alpha-Al2O3 [R-3c], gallium–carbon defect pair (Ga(Al)–C(O)), most stable geometry for each charge state; DD-r2SCAN (remark: the supercell may bias an open shell's anisotropy; not checked against measurements); dΔE_f/dε for (001) in-plane biaxial strain (positive in tension), q = -1, εF = 0 at the VBM -358 meV/%; strain sensitivity of the defect formation energy under [100] uniaxial tensile stress, signed minimum over orientations (q = -1, Fermi level at VBM) -149 meV/%; upper limit over orientations of the formation energy vs. tensile strain slope, uniaxial stress along [100], charge -1, Fermi energy at the valence band edge -105 meV/%
N vacancy with added O near the interface of SiO2 on Si3N4 (model 2), 0.0 Å from interface 1 on the amorphous Si3N4 side; HISS (remark: one site in one model; shallow levels aren't counted); lowest-formation-energy charge state with the Fermi level at the valence band edge of amorphous Si3N4 1 e; stable defect charge for the Fermi level at the bottom of the conduction band of amorphous Si3N4 -1 e